Relaxed structures from a DFT study of a free-standing (101) film of 8 cation layers cut from polar orthorhombic (Pca21) ZrO2; polar axis c, with 4 H2O taken up on each face per 37 Å² cell

They can include metastable forms, forms that only their symmetry keeps from distorting, and reference structures, such as a clean host or a free molecule. Many lattices were held, and may come from another functional. Learned potentials proposed many of the starting structures, and made any amorphous part.

A film (16 H, 40 O and 16 Zr atoms), relaxed in r2SCAN+rVV10:
72
Lattice="5.0622 0 0 0 7.3253 0 0 0 31.9" pbc="T T F"
O 4.098 5.351 7.008
H 0.38 0.941 7.108
H 4.517 6.224 7.137
H 2.246 4.109 7.218
H 4.81 4.715 7.189
H 2.265 1.916 7.685
O 1.591 3.599 7.713
H 3.472 0.825 7.799
O 2.459 0.948 7.786
O 4.971 0.637 7.891
H 3.212 5.686 8.462
H 4.424 2.422 8.651
O 2.617 5.836 9.239
O 4.408 3.109 9.336
Zr 1.243 0.239 9.558
Zr 1.288 4.039 9.716
O 0.168 5.752 9.724
O 1.906 2.083 10.213
O 4.52 0.621 10.635
Zr 3.843 5.914 11.208
Zr 3.762 2.35 11.321
O 2.533 4.264 11.43
O 2.053 7.054 11.503
O 5.049 3.993 11.583
O 2.532 2.084 12.991
O 4.584 6.445 13.007
O 0 1.889 13.161
Zr 1.276 3.783 13.235
Zr 1.305 0.23 13.347
O 2.032 5.583 13.842
O 4.559 4.08 14.377
Zr 3.827 2.099 14.871
Zr 3.826 5.873 14.982
O 2.557 0.417 15.056
O 2.027 3.219 15.191
O 0.017 0.242 15.251
O 2.559 5.594 16.631
O 4.584 2.619 16.686
O 0.024 5.432 16.848
Zr 1.317 7.287 16.898
Zr 1.298 3.739 17.006
O 2.087 1.767 17.453
O 4.676 0.279 18.17
Zr 3.835 5.618 18.575
Zr 3.812 2.046 18.654
O 2.564 3.938 18.702
O 2.085 6.762 18.828
O 0.024 3.711 18.938
O 2.478 1.786 20.21
O 4.546 6.03 20.4
Zr 1.372 3.45 20.517
Zr 1.224 7.254 20.622
O 5.031 1.684 20.706
O 2.022 5.324 20.996
O 2.673 0.121 22.064
O 5.047 3.899 22.11
Zr 3.805 1.783 22.428
O 2.591 3.354 22.384
Zr 3.497 5.485 22.38
O 0.009 7.045 22.701
H 0.677 3.951 22.789
H 0.709 6.893 23.352
O 4.996 2.218 24.141
O 2.167 5.82 24.059
H 1.61 1.689 24.326
H 2.358 0.308 24.379
O 2.509 1.281 24.424
H 4.734 3.88 24.512
O 4.622 4.87 24.504
H 0.481 5.221 24.471
H 2.595 5.433 24.833
H 4.579 1.778 24.892

A film (16 H, 40 O and 16 Zr atoms), relaxed in r2SCAN+rVV10:
72
Lattice="5.0622 0 0 0 7.3253 0 0 0 32.1" pbc="T T F"
O 4.117 5.373 7.012
H 0.4 0.963 7.11
H 4.536 6.246 7.137
H 2.264 4.132 7.22
H 4.829 4.737 7.195
H 2.285 1.938 7.685
O 1.61 3.622 7.717
H 3.492 0.849 7.798
O 2.479 0.97 7.782
O 4.992 0.661 7.894
H 3.232 5.708 8.462
H 4.445 2.446 8.653
O 2.638 5.859 9.241
O 4.429 3.132 9.339
Zr 1.265 0.261 9.559
Zr 1.308 4.062 9.72
O 0.189 5.776 9.725
O 1.927 2.106 10.214
O 4.542 0.645 10.638
Zr 3.864 5.937 11.207
Zr 3.781 2.373 11.324
O 2.553 4.288 11.433
O 2.074 7.078 11.504
O 0.006 4.018 11.584
O 2.55 2.109 12.993
O 4.603 6.469 13.007
O 0.017 1.917 13.161
Zr 1.295 3.811 13.238
Zr 1.322 0.255 13.345
O 2.051 5.612 13.843
O 4.578 4.107 14.381
Zr 3.845 2.128 14.873
Zr 3.844 5.904 14.981
O 2.573 0.446 15.056
O 0.03 0.274 15.246
O 2.047 3.248 15.193
O 2.572 5.619 16.632
O 4.616 2.647 16.691
Zr 1.338 0.006 16.897
O 0.033 5.467 16.851
Zr 1.322 3.771 17.015
O 2.122 1.808 17.456
O 4.707 0.324 18.167
Zr 3.837 5.654 18.56
Zr 3.86 2.093 18.651
O 2.614 3.935 18.688
O 2.138 6.85 18.792
O 0.076 3.754 18.953
O 2.559 1.764 20.288
O 4.664 6.091 20.352
Zr 1.451 3.51 20.569
Zr 1.296 7.296 20.636
O 0.047 1.778 20.724
O 2.185 5.393 20.8
O 2.614 0.053 22.228
O 2.852 3.443 22.227
O 0.298 4.223 22.208
Zr 3.662 5.484 22.204
Zr 3.792 1.672 22.342
O 0.046 7.141 22.598
H 0.354 3.664 23.027
H 0.596 7.067 23.412
O 0.104 2.301 23.868
H 1.653 2.015 24.191
O 3.495 5.356 24.286
O 2.588 1.705 24.407
H 3.38 4.445 24.579
H 4.729 2.301 24.726
H 2.403 0.828 24.781
H 1.959 5.986 24.786
O 1.185 6.573 24.974
H 0.399 6.018 25.088

A film (16 H, 40 O and 16 Zr atoms), relaxed in r2SCAN+rVV10:
72
Lattice="5.0622 0 0 0 7.3253 0 0 0 33.5" pbc="T T F"
O 4.096 5.375 6.988
H 0.375 0.97 7.087
H 4.514 6.249 7.113
H 2.242 4.134 7.197
H 4.809 4.74 7.171
H 2.261 1.942 7.663
O 1.587 3.624 7.693
H 3.468 0.852 7.778
O 2.455 0.974 7.763
O 4.967 0.665 7.871
H 3.21 5.711 8.438
H 4.422 2.449 8.631
O 2.616 5.862 9.216
O 4.406 3.136 9.316
Zr 1.242 0.265 9.535
Zr 1.286 4.065 9.696
O 0.166 5.779 9.699
O 1.904 2.11 10.192
O 4.519 0.649 10.614
Zr 3.842 5.941 11.182
Zr 3.76 2.377 11.3
O 2.531 4.293 11.409
O 2.052 7.081 11.478
O 5.047 4.023 11.56
O 2.528 2.114 12.969
O 4.58 6.475 12.982
O 5.058 1.923 13.136
Zr 1.274 3.817 13.215
Zr 1.3 0.26 13.318
O 2.029 5.618 13.819
O 4.558 4.114 14.356
Zr 3.823 2.133 14.846
O 2.55 0.452 15.029
Zr 3.823 5.909 14.958
O 0.008 0.28 15.219
O 2.029 3.257 15.165
O 2.551 5.627 16.605
O 4.599 2.655 16.66
O 0.012 5.475 16.83
Zr 1.318 0.012 16.865
Zr 1.302 3.781 16.986
O 2.104 1.815 17.421
O 4.692 0.334 18.141
Zr 3.82 5.665 18.545
Zr 3.838 2.099 18.616
O 2.593 3.944 18.657
O 2.121 6.86 18.76
O 0.052 3.759 18.929
O 2.545 1.761 20.242
O 4.648 6.12 20.331
Zr 1.435 3.51 20.531
Zr 1.288 7.305 20.598
O 0.045 1.778 20.725
O 2.177 5.403 20.765
O 2.593 0.069 22.215
O 2.85 3.444 22.152
O 0.29 4.237 22.175
Zr 3.63 5.468 22.191
Zr 3.78 1.681 22.341
O 0.026 7.115 22.629
H 0.376 3.644 22.969
H 0.68 7.108 23.335
O 0.161 2.269 23.825
H 1.696 2.006 24.218
O 3.284 5.276 24.212
O 2.678 1.88 24.376
H 2.908 4.426 24.469
H 4.752 2.535 24.622
H 2.787 1.116 25.015
H 3.138 6.382 25.333
O 3.013 7.155 25.967
H 3.803 7.173 26.512

A film (16 H, 40 O and 16 Zr atoms), relaxed in r2SCAN+rVV10:
72
Lattice="5.0622 0 0 0 7.3253 0 0 0 32.6" pbc="T T F"
H 3.648 5.498 7.01
O 4.266 5.383 7.738
H 0.985 3.8 7.849
H 0.401 0.911 7.854
H 4.597 6.288 7.956
H 2.242 1.846 8.389
H 3.466 0.768 8.528
O 2.456 0.875 8.499
O 1.608 3.412 8.477
O 4.974 0.548 8.598
H 3.199 5.589 9.192
H 4.319 2.463 9.349
O 2.606 5.759 9.959
O 4.355 3.076 10.093
Zr 1.236 0.175 10.292
Zr 1.265 3.969 10.437
O 0.159 5.689 10.439
O 1.886 2.013 10.95
O 4.498 0.552 11.347
Zr 3.832 5.839 11.924
Zr 3.752 2.283 12.05
O 2.522 4.191 12.167
O 2.034 6.973 12.225
O 5.043 3.934 12.303
O 2.519 2.003 13.718
O 4.556 6.389 13.727
O 5.052 1.822 13.867
Zr 1.263 3.713 13.96
Zr 1.292 0.161 14.073
O 2 5.517 14.583
O 4.516 4.011 15.069
Zr 3.813 2.033 15.581
Zr 3.813 5.812 15.699
O 2.545 0.348 15.799
O 1.985 3.124 15.918
O 0.015 0.186 15.953
O 4.517 2.579 17.402
O 2.547 5.514 17.366
O 0.014 5.353 17.519
Zr 1.283 7.215 17.619
Zr 1.281 3.669 17.739
O 1.989 1.69 18.245
O 4.532 0.186 18.735
Zr 3.825 5.539 19.246
Zr 3.792 1.988 19.36
O 2.521 3.879 19.452
O 5.051 3.694 19.605
O 2.026 6.639 19.589
O 2.509 1.768 21.017
O 4.562 6.052 21.092
O 5.054 1.507 21.158
Zr 1.222 3.418 21.274
Zr 1.3 7.179 21.394
O 1.968 5.149 21.966
O 4.421 3.687 22.375
O 2.686 0.017 22.879
Zr 3.808 1.73 22.876
Zr 3.761 5.531 23.037
O 1.865 2.66 23.257
O 0.074 7.262 23.357
H 1.882 3.347 23.942
H 0.668 0.086 24.135
O 2.428 5.128 24.703
O 4.979 4.822 24.803
H 0.929 4.943 24.791
O 4.109 2.177 24.878
H 4.783 3.854 24.905
H 2.267 1.057 25.404
H 4.763 1.666 25.375
H 2.898 4.823 25.486
H 1.974 6.873 25.461
O 1.556 0.421 25.59
